Q: What does DFT (r2SCAN) give for Ba2ScO3F (space group I4mm, #107)?
A: The bulk elastic modulus is 95 GPa.